Calculations on the gas-phase dissociative electron attachment e⁻ + disilazane → SiH3NHSiH2⁻ + H with PBE0-D3(BJ)//ωB97X-D3(BJ) (remark: not checked against measurements) yield a reaction threshold energy from thermochemistry at 0 K of 2.37 eV.
Calculations on RhSi(010) surface, MnP prototype, beneath a thin SiO2 film quenched from the melt (layer coverage 38 nm⁻², mean over 2 configurations, surface supercell area 142 Å²) with r2SCAN (remark: a learned potential made the layer) yield a mean Rh-O bond length between added atoms and substrate of 2.36 Å, a mean Rh-Si bond length between added atoms and substrate of 2.46 Å and a mean Si-O bond length between added atoms and substrate of 1.68 Å.
With r2SCAN, we obtain for cubic cobalt disilicide (CoSi2) (Fm-3m) (fluorite-type structure, in uniaxial strain normal to (100), lateral lattice held) (remark: run without spin, though a magnetic state lies lower at the highest stress) an interatomic distance for the most elongated Si–Si neighbor pair under 0% tensile strain of 2.656 Å, an interatomic distance for the most elongated Si–Si neighbor pair under 1.2% tensile strain of 2.688 Å, an interatomic distance for the most elongated Si–Si neighbor pair under 3% tensile strain of 2.736 Å, an interatomic distance for the most elongated Si–Si neighbor pair under 6% tensile strain of 2.816 Å, an interatomic distance for the most elongated Si–Si neighbor pair under 9% tensile strain of 2.895 Å and an interatomic distance for the most elongated Si–Si neighbor pair under 12% tensile strain of 2.975 Å.
Calculations on Pca2₁ Hf0.5Zr0.5O2 with 3.12% Ca on cation sites, compensated by vacancies on 1.56% of O sites (film orientation (111), biaxial strain +1%, one Zr16Hf15CaO63 SQS, switching path: uniform, polar ↔ spacer layer swap) with LDA (remark: the same calculation in r2SCAN+rVV10 missed its lab check; real films switch at far lower fields) yield a forward intrinsic coercive field (maximum-slope estimate from the switching path) of 9.0 MV/cm and a theoretical intrinsic coercivity from the steepest slope of the polarization-reversal path, backward of 9.4 MV/cm.
With PBEsol on r²SCAN geometries, we obtain for Mo_i in amorphous GeO2 (most stable site in each amorphous cell, cell-averaged) (remark: not checked against measurements; a learned potential made the glass) an ε(+3/+2) − E_v of 1.03 eV, an ε(+2/+1) − E_v of 1.53 eV and an ε(+1/0) − E_v of 2.96 eV.
With LDA on r²SCAN+rVV10 geometries, we obtain for a free-standing (101) film of 8 cation layers cut from polar orthorhombic (Pca21) ZrO2 (polar axis c, with 1 H2O taken up on each face and 1 × (H⁺ taken off on the positive face and H⁺ added on the negative face) per 37 Å² cell) (remark: not checked against measurements) a surface energy γ (mean of both faces, relative to the crystal and free H2O at 0 K) of 0.9 J/m², a formation energy relative to monoclinic P21/c bulk and gas-phase H2O at 0 K of 297.1 meV per cation, a parent-crystal ΔE vs. bulk monoclinic (P21/c) of 40.1 meV per cation and a cumulative H2O adsorption energy per cell on the initially bare film (negative if energetically favoured) of -5.251 eV.
With HSE06-D3(BJ)//r²SCAN+rVV10 with a ωB97M-V cluster correction, we obtain for the reaction Cl* + H* → HCl(g) (recombinative desorption) at two neighbouring rebonded atoms at a step's foot (Ge-Cl and Ge-H) on otherwise chlorine-covered silicon (001)-(2×1) surface with SB steps in the rebonded configuration (4.73 nm² simulation cell) (remark: not checked against measurements; a state with two lone dangling bonds may have a lower, spin-polarized form) a reaction energy, final state = products on the surface before desorption of 1.90 eV.
With PBEsol, we obtain for wurtzite GaN with Y on 16.7% of the cation sites ((0001) film at 0% biaxial strain, one quasi-random Ga40Y8N48 cell, uniform polarization reversal through the layered hexagonal structure) (remark: not checked against measurements) a transition-state energy for polarization switching, relative to the initial polar state of 420.2 meV per formula unit and an energy of the switched state referenced to the as-built state, dopants staying on the same sites of 2.4 meV per formula unit.
Calculations on a restructured amorphous Si3N4 surface bearing NH2 and NH following exchange of 1.7 NH2 per nm² for chlorine (in-plane supercell area: 1.16 nm2) with r²SCAN+rVV10 (remark: one patch of a glass that a learned potential made) yield a broken back-bond count per simulation cell of 0.0.
Calculations on the removal of one surface atom as NH3(g) on AlN(10-10), with one OH on each top Al and one H on each top N, after adsorbing 4.3 HF per nm² (in-plane supercell area: 0.93 nm2) with HSE06//r²SCAN+rVV10 (remark: not checked against measurements; a rebuilt layer, which a real surface needn't reach; an upper bound; the starting surface has a lower form) yield an energy cost of removal at the easiest site found, with any ligands abstracted from the surface of 0.41 eV.
Calculations on the point defect Sn_Si in beta-carborundum (zero net charge) with r²SCAN + T-matrix and Boltzmann transport (remark: this method missed its lab check; may not be converged in the phonon mesh) yield a lattice contribution to the thermal conductivity at room temperature with 1 × 10¹⁷ defects per cm³ of 500 W/(m K), a 300 K lattice thermal conductivity at a defect density of 1E18 cm-3 of 472 W/(m K), a phonon contribution to the thermal conductivity at room temperature with 1 × 10¹⁹ defects per cm³ of 378 W/(m K) and a lattice heat conductivity for 1 × 10²⁰ defects per cubic centimetre at room temperature of 210 W/(m K).
Calculations on Cl⁻ formation from gaseous HfCl3(NC4H8) by electron-induced ion-pair dissociation, leaving HfCl2(NC4H8)⁺ (ligand: pyrrolidino) with PBE0-D3(BJ)//ωB97X-D3(BJ) (remark: not checked against measurements) yield a reaction threshold energy from thermochemistry at 0 K of 8.40 eV.
With a collision-limit estimate on ωB97M-V//PBE0-D3(BJ), we obtain for the gas-phase reaction Ag(OMe) → Ag + OMe (remark: not checked against measurements) a log10 of an upper bound on the high-pressure rate constant in s⁻¹ at 200 °C of -3.6, a log10 of an upper bound on the high-pressure rate constant in s⁻¹ at 300 °C of -0.3 and a log10 of an upper bound on the high-pressure rate constant in s⁻¹ at 400 °C of 2.1.
Calculations on an ordered substitutional alloy with Mg occupying 1/8 of the Ga sites in gallium monoarsenide (GaAs) (F-43m) (neutral Ga7MgAs8 supercell, space group F-43m, uniaxial tension along [111], all other stress components relaxed) with r2SCAN yield a volume change at 1% tensile strain of 0.5 %, a volume change at 2.5% tensile strain of 1.2 %, a volume change at 5% tensile strain of 2.5 %, a volume change at 7.5% tensile strain of 4.1 %, a volume change at 10% tensile strain of 5.8 % and a volume change at 12.5% tensile strain of 7.7 %.
With r²SCAN+rVV10, we obtain for Si_Mo in free-standing monolayer 2H-MoSe2 (remark: not checked against measurements) a formation energy when neutral (from diamond-structure Si and bcc Mo) of 3.75 eV.
Calculations on CCHCHCHCC* dissociation to CHCHCHC* + C2* on RuAl(100)-Al with rev-vdW-DF2 (remark: this method missed its lab check) yield an activation energy (E_a) relative to the adsorbed reactant state of 0.86 eV.